First-principles data

| Compound | Symmetry | System | Theory | Remark | Result |
|---|---|---|---|---|---|
| amorphous In-Ga-Zn-O (In:Ga:Zn = 1:1:4) | - | O atom (bonded to 1 In, 1 Ga and 1 Zn; to 1 In, 2 Ga and 1 Zn without the defect; 3.97 Å from the defect) at interstitial H (charge -1; as a hydroxyl; nearest metals Ga at 2.4 Å, Zn at 2.5 Å, Zn at 2.6 Å, Ga at 2.8 Å and Ga at 3.0 Å) | r²SCAN | not checked against measurements; a learned potential made the glass; it may ionize in a larger cell; metals trap two of the electrons, and in HSE06 such forms are almost never as stable as charge +1; without the cell's charged background, about 0.2 eV higher per unit of positive charge; with the core hole its sign may differ | initial-state chemical shift of the O 1s binding energy from its mean in the defect-free film 0.17 eV; O 1s BE shift (initial state only, same atom, defective minus pristine) -0.09 eV |
| silicon carbide (SiC) | P63mc, #186 | He interstitial at the (6,2) double Shockley stacking fault on the (0001) plane, 4H polytype, Zhdanov stacking sequence running towards the silicon face, in the 0 charge state | HSE06 on r2SCAN geometries (VASP) | not checked against measurements | energy of segregation to the preferred site within or next to the fault (negative when segregation is favored) 0.559 eV |
| pair of neutral Zr and Lu atoms in vacuum | - | in the lowest electronic state located | scalar-relativistic r2SCAN | - | ε_HOMO(R = 2.4 Å) -3.42 eV |
| clean C54-TiSi2(001) slab | - | C atom (bonded to H and 2 C; 3.3 Å above the adsorbate-free surface's top heavy atom) of intact adsorbed pyridine, coverage 0.64 × 10¹⁴ cm⁻² | r2SCAN on r2SCAN+rVV10 geometries | the thin slab distorts; the surface is metastable, as it has a lower form | ground-state partial charge on C from Bader analysis 0.02 e; Q_Bader of C (final state, incl. core-hole charge) -1.27 e; Bader electrons gained by the adsorbate upon core-hole creation (overestimates the charge transfer) 0.81 |
| α-cristobalite SiO2(101) with 4.9 single silanols per nm² | - | reaction O-Mo(NMe2)3* → O-Mo(NMe2)(NMeCH2)* + HNMe2 (hydrogen transfer between ligands; following O-H* + Mo(NMe2)4 → O-Mo(NMe2)3* + HNMe2; the grafted Mo is bonded to one O of the surface), 1.63 nm² cell | transition-state theory on rev-vdW-DF2//r2SCAN+rVV10 | not checked against measurements; a spin crossing wasn't calculated | log10[k(100 °C)/s⁻¹] -7.2; log10[k(200 °C)/s⁻¹] -3.1; log10[k(300 °C)/s⁻¹] -0.4; log10[k(400 °C)/s⁻¹] 1.5 |
| amorphous In-Ga-Zn-O (In:Ga:Zn = 10:1:1) | - | O atom (bonded to 4 In; 2.69 Å from the defect) at an O vacancy holding two H (charge +2; as one H on metal and a hydroxyl; the missing O was bonded to 4 In; nearest metals In at 2.1 Å, In at 2.2 Å, In at 2.3 Å, In at 2.3 Å and In at 3.4 Å) | r²SCAN | not checked against measurements; a learned potential made the glass; without the cell's charged background, about 0.2 eV higher per unit of positive charge; with the core hole its sign may differ | initial-state chemical shift of the O 1s binding energy from its mean in the defect-free film 0.08 eV; O 1s BE shift (initial state only, same atom, defective minus pristine) 0.41 eV |
| InGaZnO4 (space group R3m) doped with 3.1×10²¹ cm⁻³ Ti on 25% of the In sites | - | crystalline, Ga and Zn in distinct layers, ordered neutral dopants, lattice constants fixed at pristine r2SCAN values, SOC neglected | LAK on r2SCAN geometries | not checked against measurements; one dopant per cell can't show mixed charge states; dopant states pin the Fermi level, so the carrier count is an estimate | number of delocalised electrons contributed per dopant 0.12 |
| gas-phase dissociation SnMeF2 → SnMeF + F | - | - | ωB97M-V//ωB97X-D3(BJ) | not checked against measurements | dissociation energy at 0 K 3.55 eV |